Computed values

According to CCSD(T) with measured sublimation enthalpies, the reaction Rh(CH2CHCHCH2)Cp(g) + 5/11 (CH3)3CNH2(g) → Rh(s) + 57/22 CH2CHCHCH2(g) + 5/11 HCN(g) has a reaction enthalpy at 298 K of 1.61 eV.